surface reaction CH$_{2}$* + O* ⟶ CH* + OH* on the Ir(100) slab by harmonic transition-state theory on rev-vdW-DF2 (remark: this method missed its lab check on barriers; a lower minimum lies just before the saddle) => log10 of the forward reaction rate per site in s⁻¹ at unit coverages and 200 °C 8.3, log10 of the forward reaction rate per site in s⁻¹ at unit coverages and 300 °C 9.1, log10 of the forward reaction rate per site in s⁻¹ at unit coverages and 400 °C 9.6
4H-SiC, Si-site As next to a vacancy on the Si sublattice (As$_\text{Si}$–V$_\text{Si}$), hexagonal and quasi-cubic Si sites, net spin 3 μB at charge 0 and 2 μB at charge -1, metastable configuration at charge -1 by r²SCAN + one-dimensional multiphonon theory with HSE06 coupling (remark: the same atoms are lower as another defect; the spin is unsure; other routes probably dominate; such values missed their lab check badly, and real capture can be far faster) => direct MPE hole capture cross section at room temperature (initial charge -1) 1.1e-20 cm²
amorphous In-Ga-Zn oxide (In:Ga:Zn = 1:1:4), Ga atom (bonded to 4 O; 2.56 Å from the defect) at interstitial H (charge +1; as a hydroxyl; nearest metals Zn at 2.3 Å, Ga at 2.6 Å, Ga at 2.7 Å, In at 2.9 Å and Zn at 2.9 Å) by LAK on r²SCAN geometries (remark: such values missed their lab check; a learned potential made the glass) => gallium-71 quadrupolar coupling C_Q -8.0 MHz
rutile GeO$_{2}$ (P4$_{2}$/mnm, #136), Ge-site Mo (Mo$_\text{Ge}$), overall spin moment 0 μB when the defect charge is +2, 1 μB when it is +1 by DD-r²SCAN => offset ΔQ of the potential energy curve minima for charge states +2 and +1 2.31 amu^½ Å, largest atomic displacement between the +2 and +1 charge states 0.12 angstrom
a-SiC:H with 42 at.% H (modeled as Si$_{40}$C$_{44}$H$_{60}$), reaction Si-Si + HBr → Si-Br + H-Si of one molecule with one Si-Si bond, at one 2.39 Å bond picked for a low transition state, for a low product and as typical, with the attacked Si bonded to 2 C and 2 Si, and the leaving Si to 1 H, 2 C and 1 Si at angles of 98°, 116° and 116° to the bond, at the transition state by r²SCAN+rVV10 (remark: the glass is a bond-switching model) => magnitude of the imaginary frequency with all other glass atoms fixed 743 1/cm, r(Si_attacked···Si_leaving) 2.73 angstrom, distance from the molecule-derived Br to the attacked Si site 3.05 angstrom, internuclear distance r from the transferred H to the Br of the attacking molecule 1.80 angstrom, distance between the leaving Si and the transferred H 2.21 angstrom
WN (Pm$\bar{3}$m, #221), interstitial Be (Be$_\text{i}$) diffusion by DFT-r2SCAN => q$_{Bader}$(Be) at the transition state 1.54 e, Be magnetic moment at the saddle point 0 μ_B, V$_{rel}$ (saddle point) 8.3 Å³, d$_{min}$(Be-N) at the TS 1.97 angstrom, d$_{min}$(Be-W) at the TS 2.03 angstrom
hydroxylated monoclinic ZrO2(-111), with 4.5 bridging OH per nm², surface Zr atom (bonded to 6 O, and to I of the adsorbate; 1.7 Å below the adsorbate-free surface's top heavy atom) beside reacted HI (split into I (on Zr) and H (on O)), coverage 0.75 per nm² by r²SCAN on r²SCAN+rVV10 geometries (remark: other products may be lower) => initial-state Bader charge of Zr (no core hole) 2.59 e, Q$_{Bader}$ of Zr (final state, incl. core-hole charge) 2.59 e
reaction Co(iPr-dad)2* → Co(CH3CH(CH3)NCHCNCH(CH3)CH3)(iPr-dad)* + H* on Si-terminated CoSi2(111) precovered with 6.1 H per nm², 1.49 nm² cell, iPr-dad: 1,4-diisopropyl-1,4-diazabutadiene by r²SCAN+rVV10//rev-vdW-DF2 (remark: the same calculation in rev-vdW-DF2 missed its lab check on clean surfaces' barriers; any barrier to entering the layer is left out) => energy of the activated complex relative to the reactant in the gas phase 0.08 eV